Q: What does LDA give for PaSO (space group F-43m) (remark: doubtful: it includes the strain energy of another functional's geometry)?
A: The energy of mixing from PaO2 and PaS2 in the Fm-3m structure is 521.8 meV/atom.

Task: estimate the LDA result for Pa4S7O (space group P-43m) (remark: doubtful: it includes the strain energy of another functional's geometry).
Answer: energy of mixing from PaO2 and PaS2 in the Fm-3m structure 145.9 meV/atom